First-principles data

DFT (LDA) gives HfNb3N4 in Pmm2, no. 25 (remark: doubtful: it includes the strain energy of another functional's geometry) a ΔHf of -1.7 eV atom⁻¹.